HfNbN2 in Pbcm
functional: vdW-DF
density of states within about 0.4 eV of the Fermi energy: 0.311 states/eV per atom

LuPtAl in Pnma, Zr substituting for Lu, 1 in 8
functional: DFT (PBEsol)
density of states within about 0.4 eV of the Fermi energy: 0.509 states/eV per atom